Simulation summary

| Compound | Space group | Theory | Remark | Average Fermi velocity [10⁵ m/s] |
|---|---|---|---|---|
| hcp Co | P63/mmc | r²SCAN | doubtful | 3.613 |
| Sr2OsGa | #160 | PBEsol | doubtful | 3.278 |